Compound	Symmetry	Case	Theory	Average nearest-neighbour interatomic distance [Å]	Average distance from the Mo site to the atoms in its nearest-neighbour shell [Å]
Mo4 S1 Se1	P3m1	keeping the Bi4SeS lattice	rev-vdW-DF2	2.527	2.619